rhombohedral Mg$_2$Au$_4$AgAl (11$\bar{2}$0) surface (R$\bar{3}$m), 4.5 Å thick; HSE06 hybrid DFT; WF 4.3 eV
RuIr (Pmma), (001) surface, 9.4 Å film; DFT (PBEsol); WF 5.5 eV
orthorhombic Ti$_5$In (010) surface (Amm2), 4.4 Å thick; r2SCAN+D3(BJ); WF 3.4 eV
tetragonal Y$_4$IrAg$_3$ (110) surface (P4/mmm), 7.4 Å thick; HSE06 hybrid DFT; WF 3.3 eV
monoclinic Zr$_2$S$_3$ (010) surface (C2/m), 16.1 Å thick; BEEF-vdW; WF 4.4 eV
CaMgYZn, slab cut parallel to the (110) plane, approx. thickness 10 Å, Ba instead of the outermost Ca; DFT (PBEsol); WF 2.8 eV
triclinic Ni$_2$SeTe$_2$ (001) surface (P$\bar{1}$), 19.9 Å thick; r2SCAN meta-GGA; WF 4.8 eV
VP (I41md), (100) surface, 14.1 Å film; HSE06 hybrid DFT; WF 4.5 eV
Pd2CuIn (P3m1), (11-20) surface, 4.4 Å film; HISS; WF 4.3 eV
NiCu2Sn4 (R-3m), (10-11) surface, 10.8 Å film; r2SCAN meta-GGA; WF 4.4 eV
tetragonal Sr$_2$PdGa$_{10}$ (101) surface (I4/mmm), 12.9 Å thick; DFT (PBEsol); WF 4.0 eV
HfNbSn2S8, neutral Hf-on-Sn antisite (site 1 of 2) in a sheet, 36-atom cell; r2SCAN meta-GGA; WF 5.7 eV